Computed values

Task: estimate the r2SCAN+rVV10 result for the reaction HfCp(OMe)3 → Hf(OMe)3* + C5H5* (HfCp(OMe)3 = (cyclopentadienyl)trimethoxohafnium) on clean Cu(111) (0.88 nm² cell) (remark: this method missed its lab check on barriers; crowded by its periodic images).
Answer: activation barrier from the adsorbed state 0.76 eV and apparent activation energy relative to the separated reactants -0.57 eV

Q: What does optB88-vdW//r2SCAN+rVV10 give for the reaction O-H* + benzaldehyde → O-(benzaldehyde·H)* on a-HfO₂ with a surface OH coverage of 6.7 per nm² (1.19 nm² cell) (remark: r2SCAN+rVV10 missed its lab check on barriers; one patch of a glass that a learned potential made)?
A: The activation barrier from the adsorbed state is 1.13 eV and the apparent activation energy relative to the separated reactants is -0.28 eV.

Q: What does rev-vdW-DF2//r2SCAN+rVV10 give for the reaction IMe → C5H7N2* + H* (by C-H scission; IMe = 1,3-dimethylimidazol-2-ylidene) on clean Mo(110) (1.12 nm² cell) (remark: r2SCAN+rVV10 missed its lab check on barriers)?
A: The activation barrier from the adsorbed state is 0.94 eV and the apparent activation energy relative to the separated reactants is -2.45 eV.

Task: estimate the ωB97M-V//r2SCAN+rVV10 result for the etch step (*O)2SiF(OH) + HCl(g) → (*O)SiClF(OH) + *OH (HCl breaking the Si-O back bond) on amorphous SiO₂ surface with 4.1 OH nm⁻² (at a site where one Si atom starts bonded to F at 1.59, O at 1.59, O at 1.61, O at 1.63 Å, 1.45 nm² cell) (remark: r2SCAN+rVV10 missed its lab check on barriers; one patch of a glass that a learned potential made; one site of one small amorphous model; the reference surface relaxed to a lower form; the surface is metastable, as it has a lower form).
Answer: activation energy from the adsorbed state 1.31 eV, ETS relative to the separated reactants 0.89 eV and Ea,rev 0.59 eV

Q: What does ωB97M-V//r2SCAN+rVV10 give for the reaction N-HfCl2(NH2)* + NH3 → N-HfCl(NH2)2* + HCl (co-reactant's ligand exchange; following N-H* + HfCl4 → N-HfCl3* + HCl and then N-HfCl3* + NH3 → N-HfCl2(NH2)* + HCl; the grafted Hf is bonded to one N and three NH2 of the surface) on β-Si3N4(0001) with 6.0 NH2 and 6.0 NH per nm² (1.50 nm² cell) (remark: r2SCAN+rVV10 missed its lab check on barriers)?
A: The activation barrier from an intermediate is 1.25 eV, the TS energy vs. separated reactants is 0.67 eV, the reverse activation energy from the adsorbed products is 1.07 eV and the overall activation energy, largest rise from any state to a later one, with desorption included is 1.90 eV.

Task: estimate the rev-vdW-DF2//r2SCAN+rVV10 result for the reaction hexyne → C6H9* + H* (by C-H scission; hexyne = 3-hexyne) on clean Pt(111) (1.07 nm² cell) (remark: r2SCAN+rVV10 missed its lab check on barriers; its electronic state is in doubt).
Answer: activation barrier from the adsorbed state 0.89 eV and apparent activation energy relative to the separated reactants -1.95 eV

Task: estimate the RPBE//r2SCAN+rVV10 result for the reaction O-H* + AlMe3 → O-AlMe2* + CH4 (first ligand exchange) on Si(100)-(2×1), with one OH and one H on each dimer, and every OH on the same side of the row (1.18 nm² cell) (remark: r2SCAN+rVV10 missed its lab check on barriers).
Answer: activation energy from the adsorbed state 0.40 eV, energy of the transition state with respect to the infinitely separated reactants 0.24 eV and reverse activation energy relative to the adsorbed products 1.81 eV

Q: What does HSE06-D3(BJ)//r2SCAN+rVV10 give for the reaction CH3* + H* → CH4(g) (recombinative desorption) at the two atoms of one dimer (Si-CH3 and Ge-H) on clean Si(001)-(2×1) apart from the reaction site (2.36 nm² cell) (remark: r2SCAN+rVV10 missed its lab check on barriers; a higher saddle may lie on the way; other bonds change too; the surface rearranged as it relaxed)?
A: The reaction barrier is 2.34 eV and the reverse activation energy from the adsorbed products is 1.15 eV.

Task: estimate the RPBE//r2SCAN+rVV10 result for the reaction Si(OH)(OtBu)3 → Si(OH)(OtBu)2* + OtBu* (Si(OH)(OtBu)3 = tris(tert-butoxy)(hydroxy)silane) on bare W(110) (1.13 nm² cell) (remark: r2SCAN+rVV10 missed its lab check on barriers; crowded by its periodic images; the adsorbed molecule has a nearly broken bond).
Answer: activation barrier from the adsorbed state 0.11 eV

Task: estimate the rev-vdW-DF2 on r2SCAN+rVV10 geometries result for the reaction Si-O + HF → Si-F + H-O of one molecule with one Si-O bond in a-SiO₂ (1 OH per 6 Si, Si₃₆O₇₅H₆ supercell) (at the bond with the lowest transition state found) (remark: barely checked against measurements; the glass is a bond-switching model; probably about 0.2 eV too low, to judge by coupled cluster on molecules; the attacked bond doesn't fully break).
Answer: E_act with respect to the molecule's most favorable state next to the bond 0.89 eV

Q: What does HSE06-D3(BJ)//r2SCAN+rVV10 give for the reaction O-H* + MoO2Cl2 → O-MoOCl2(OH)* on amorphous InGaZnO4 with 6.9 OH per nm² (1.16 nm² cell) (remark: r2SCAN+rVV10 missed its lab check on barriers; a lower path may exist; one patch of a glass that a learned potential made; the adsorbed molecule has a nearly broken bond; the slab has a lower form)?
A: The activation barrier from the adsorbed state is 0.83 eV.

Task: estimate the RPBE//r2SCAN+rVV10 result for the reaction C2H5O* + H2O → EtOH + OH* at a full inhibitor layer of ethanol (bound by EtOH → C2H5O* + ½ H2; 5.7 per nm²) on bare Ru(0001) (1.57 nm² cell) (remark: r2SCAN+rVV10 missed its lab check on layers' densities and losses; a barrierless path may exist; includes a rearrangement of the surface).
Answer: activation barrier from the adsorbed state 0.32 eV

Task: estimate the r2SCAN+rVV10 result for the reaction N-H* + N-AlEt2* → (N)2AlEt* + C2H6 (later ligand exchange; following N-H* + AlEt3 → N-AlEt2* + C2H6; the grafted Al is bonded to one N and one NH2 of the surface) on AlN(101̄0) surface terminated by one NH₂ per top-layer Al and one H per top-layer N (0.93 nm² cell) (remark: this method missed its lab check on barriers; a higher saddle may lie on the way; a lower path may exist).
Answer: reaction barrier 1.35 eV and reverse activation energy from the adsorbed products 0.85 eV

Task: estimate the rev-vdW-DF2//r2SCAN+rVV10 result for the reaction GeH4(g) → GeH3* + H* (dissociative adsorption; GeH3 goes to the C atom and H to the Si atom) at an atom of a step's edge and a top atom bonded to it (bare C and bare Si) on otherwise hydrogen-covered (0001) face of 4H-SiC with bilayer steps (2.62 nm² cell) (remark: r2SCAN+rVV10 missed its lab check on barriers).
Answer: activation energy from the adsorbed state 0.30 eV, TS energy vs. separated reactants -0.15 eV and reverse reaction barrier 2.16 eV

Task: estimate the ωB97M-V//r2SCAN+rVV10 result for the reaction O-H* + O-Hf(C5H5)(NMe2)2* → (O)2Hf(C5H5)(NMe2)* + HNMe2 (later ligand exchange; following O-H* + HfCp(NMe2)3 → O-Hf(C5H5)(NMe2)2* + HNMe2; the grafted Hf is bonded to two O and one OH of the surface) on hydroxylated ZrO₂ (monoclinic) (001), 7.5 bridging OH/nm^2 (1.07 nm² cell) (remark: r2SCAN+rVV10 missed its lab check on barriers).
Answer: reaction barrier 0.53 eV, reverse activation energy from the adsorbed products 0.52 eV and overall activation energy, largest rise from any state to a later one, with desorption included 1.06 eV

Q: What does rev-vdW-DF2//r2SCAN+rVV10 give for the etch step *ReO + *O → ReO2(g) (the Re is an adatom, and takes O from the terrace) on Re(0001) with its terrace covered by 8.6 O per nm² (1.05 nm² cell) (remark: not checked against measurements)?
A: The activation energy Ea is 0.86 eV.